Q: What does the study of adsorption in HSE06+D4 (starting from r2SCAN+rVV10's structures) give for the (100) surface plane of SiTeS (space group P21/c)?
A: The E_ads of CO (HSE06+D4) is -0.12 eV.